Computed values

Ca1 N2 Sn1 (space group I-42d, #122) by r²SCAN -> m_e* 0.26 m₀